compound	space group	functional	remark	result
orthorhombic Al1 Li4 Mg1	Immm	r2SCAN+rVV10	37% if the elements aren't told apart	proportion of the equilibrium particle surface occupied by the dominant facet type 21 %
FeCo2Sn3	Pmma	r²SCAN	35% if the elements aren't told apart	proportion of the equilibrium particle surface occupied by the dominant facet type 29 %
tetragonal Ac4 Ge1 Se3	I4/mmm	r2SCAN+rVV10	87% if the elements aren't told apart	proportion of the equilibrium particle surface occupied by the dominant facet type 56 %
rhombohedral Fe8 Ga1	R3̄	r²SCAN	33% if the elements aren't told apart	proportion of the equilibrium particle surface occupied by the dominant facet type 17 %
monoclinic Ge1 Ni4 Si3	P2₁/m	r²SCAN	21% if the elements aren't told apart	proportion of the equilibrium particle surface occupied by the dominant facet type 15.3 %
tetragonal S1 Si1 Y2	I4₁/amd	r²SCAN	95% if the elements aren't told apart	proportion of the equilibrium particle surface occupied by the dominant facet type 62 %
monoclinic Ga4 Se3 Te1	Cm	r2SCAN+rVV10	-	proportion of the equilibrium particle surface occupied by the dominant facet type 73 %; degree of elongation of the equilibrium particle shape 1.01
tetragonal Hf2 O1 Zr2	P4/mmm	r²SCAN	49% if the elements aren't told apart	proportion of the equilibrium particle surface occupied by the dominant facet type 32 %